zircon-type HfO4Si, vanadium-for-Hf substitution, charge 0, spin 1/2, about D2d symmetry, nucleus: Hf with 8 O at 2.11 to 2.27 Å, 3.58 Å from the atom with the most spin, mean of 4 alike by DFT-HSE06 (remark: hardly checked against measurements for such a metal; the isotropic part lacks core polarization) => principal ¹⁷⁷Hf hyperfine value (smallest in size) 0.99 MHz, principal ¹⁷⁷Hf hyperfine value (middle in size) 1.33 MHz, principal ¹⁷⁷Hf hyperfine value (largest in size) 1.59 MHz